Computed values

1. CuCoB2O5 [P21/c]: r²SCAN+U mean atomic volume 10 Å³ per atom
2. AgAu6Cd2In [Pmmm], non-spin-polarized: r²SCAN+rVV10 mean atomic volume 18 Å³ per atom